With r2SCAN, we obtain for Sr2CaSnTeSe3 [Pm] a harmonic mean of the directional hole effective masses of 0.650 m₀, a max. Γ phonon freq. (computed cell) of 206.5 cm^-1 and a formation energy referenced to the P2/m phases of Sr₂CaSnTe₄ and Sr₂CaSnSe₄ of 20.63 meV atom⁻¹. Calculations on K₃In₂I₅ [I4/mmm] with r2SCAN yield a harmonic mean of the directional hole effective masses of 0.414 m₀. With r2SCAN+D3(BJ), we obtain for SrHfNb₂O₈ [P-3m1] a harmonic mean of the directional hole effective masses of 3.200 m₀. Calculations on SnSi2Ge3 [I-4m2] with r2SCAN yield a harmonic mean of the directional hole effective masses of 0.108 m₀. With WC, we obtain for CsYSe₂ [P-3m1] a harmonic mean of the directional hole effective masses of 0.439 m₀. Calculations on ZnAl₂HfO₆ [R3] with PBEsol yield a harmonic mean of the directional hole effective masses of 1.867 m₀, a VRH shear modulus G of 93.34 GPa, a VRH Young's modulus of 241.1 GPa, a stiffness matrix element C11 of 377.7 GPa and a stiffness matrix element C12 of 178.1 GPa. Calculations on ordered CaHg₀.₅Zn₀.₅Te₂ [R3m] with r2SCAN+D4 yield a harmonic mean of the directional hole effective masses of 0.251 m₀. With rev-vdW-DF2, we obtain for H₂Ba₂SOI₂ [Cm] (remark: doubtful) a harmonic mean of the directional hole effective masses of 3.127 m₀. With PBEsol, we obtain for BeZn₃STe₃ [R3m] a harmonic mean of the directional hole effective masses of 0.232 m₀, a VRH shear modulus G of 28.97 GPa, a VRH Young's modulus of 74.34 GPa, a stiffness matrix element C11 of 99.78 GPa and a stiffness matrix element C12 of 36.15 GPa. With r2SCAN, we obtain for Mg₂BeHg₃Te₆ [P3m1] a harmonic mean of the directional hole effective masses of 0.126 m₀. With r2SCAN, we obtain for BaGeP₂ [I-42d] a harmonic mean of the directional hole effective masses of 0.406 m₀. With BLYP+D3(BJ)+SOC, we obtain for RbCdIrH₆ [F-43m] a harmonic mean of the directional hole effective masses of 5.993 m₀. Calculations on BaSnBiTaO6 [Cm] with PBEsol (remark: doubtful) yield a harmonic mean of the directional hole effective masses of 1.466 m₀. With mBJ, we obtain for AgBi₂PO₆ [P2/m] a harmonic mean of the directional hole effective masses of 1.871 m₀. Calculations on AgBGeO₄ [I-4] with r2SCAN (remark: doubtful) yield a harmonic mean of the directional hole effective masses of 3.279 m₀. With SCAN, we obtain for ordered TiS₂Br₁.₅Cl₀.₅ [P1] a harmonic mean of the directional hole effective masses of 1.686 m₀.